Simulation summary

Task: estimate the PBEsol result for the (010) surface of BaSrRh4Ge4 (C2/m) (6.3 Å film).
Answer: γ_surf 1.37 J/m2